Computed values

* GeV2O5 (space group Fddd, no. 70): r2SCAN+U highest magnetic moment on any atom 1.49 Bohr magnetons, saturation magnetization 0.00 T, lowest energy among non-FM spin configurations, referenced to FM -73 meV per magnetic atom
* tantalum cobalt carbide Ta5Co2C5 (space group I4/mmm, no. 139): DFT-r2SCAN (remark: the magnetic order is undecided) highest magnetic moment on any atom 1.74 Bohr magnetons, saturation magnetization 0.29 T, spin polarization ratio at the Fermi energy (absolute value) 15 %, lowest energy among non-FM spin configurations, referenced to FM 1 meV per magnetic atom
* hafnium iron aluminum hydride HfFeAlH (space group C2/m, no. 12): DFT-r2SCAN highest magnetic moment on any atom 1.90 Bohr magnetons, saturation magnetization 0.00 T, spin polarization ratio at the Fermi energy (absolute value) 0.00 %, lowest energy among non-FM spin configurations, referenced to FM -9 meV per magnetic atom
* CrF3 (space group P6322): r2SCAN+U+rVV10 highest magnetic moment on any atom 2.39 Bohr magnetons, saturation magnetization 0.00 T, lowest energy among non-FM spin configurations, referenced to FM -12.7 meV per magnetic atom [experiment: CrF3 (R-3c): ordered moment = 3 μB (for Cr, 4.2 K)]
* barium bismuth copper fluoride BaBiCuF7 (space group P-1, no. 2): DFT-r2SCAN (remark: the magnetic order is undecided) highest magnetic moment on any atom 0.76 Bohr magnetons, saturation magnetization 0.00 T, lowest energy among non-FM spin configurations, referenced to FM -1 meV per magnetic atom
* chromium molybdenum telluride CrMo5Te8 (space group P1, no. 1): r2SCAN+rVV10 highest magnetic moment on any atom 2.76 Bohr magnetons, saturation magnetization 0.07 T, spin polarization ratio at the Fermi energy (absolute value) 31 %, lowest energy among non-FM spin configurations, referenced to FM 7 meV per magnetic atom
* CrS (space group C2/c): DFT-r2SCAN highest magnetic moment on any atom 3.31 Bohr magnetons, saturation magnetization 0.00 T, lowest energy among non-FM spin configurations, referenced to FM -103.8 meV per magnetic atom [experiment: ordered moment = 3.4 μB (for Cr, 77 K)]
* Ir2AsO5 (space group C2/m, no. 12): r2SCAN+rVV10 highest magnetic moment on any atom 0.28 Bohr magnetons, saturation magnetization 0.00 T, lowest energy among non-FM spin configurations, referenced to FM -30 meV per magnetic atom
* copper mercury oxide CuHgO2 (space group I41/a, no. 88): DFT-r2SCAN highest magnetic moment on any atom 0.59 Bohr magnetons, saturation magnetization 0.00 T, lowest energy among non-FM spin configurations, referenced to FM -34 meV per magnetic atom
* intermetallic CaIr5 (space group P6/mmm, no. 191): DFT-r2SCAN highest magnetic moment on any atom 0.16 Bohr magnetons, saturation magnetization 0.06 T, spin polarization ratio at the Fermi energy (absolute value) 9 %
* YScMnNiIr (space group Pmn21, no. 31): DFT-r2SCAN highest magnetic moment on any atom 3.76 Bohr magnetons, saturation magnetization 0.00 T, spin polarization ratio at the Fermi energy (absolute value) 0.00 %, lowest energy among non-FM spin configurations, referenced to FM -85 meV per magnetic atom
* TiSi2 (space group I4/mmm): DFT-r2SCAN highest magnetic moment on any atom 0.27 Bohr magnetons, saturation magnetization 0.00 T, spin polarization ratio at the Fermi energy (absolute value) 0.00 %, lowest energy among non-FM spin configurations, referenced to FM -5.8 meV per magnetic atom